According to HSE06, a complex of C on the O site and Cl on the O site in monoclinic Ga2O3 (charge 0, spin 1/2, on the O site with 3 Ga at a mean 1.91 Å and the O site with 4 Ga at a mean 2.01 Å, about Cs symmetry, nucleus: Cl with 3 Ga at 2.21 to 2.49 Å, part of the defect, 2.92 Å from the atom with the most spin) (remark: this charge is never the stable one) has a C_Q(³⁵Cl) of -17.1 MHz, an EFG asymmetry parameter η of 0.45, a net unpaired spin inside the atomic Voronoi polyhedron of 0.009 electrons and a p-projected spin magnetization within the atom's PAW sphere of 0.008 electrons.
According to DD-PBE0 on HSE06 geometries, a complex of Cl on the C site and P on the Si site in 4H-SiC in P6_3mc (4H polytype, charge +1, spin 1/2, on the hexagonal site of C and the hexagonal site of Si, about Cs symmetry, nucleus: Cl with 3 Si at 2.20 to 2.46 Å, part of the defect, 2.46 Å from the atom with the most spin) has a C_Q(³⁵Cl) of 22.2 MHz and a net unpaired spin inside the atomic Voronoi polyhedron of 0.022 electrons.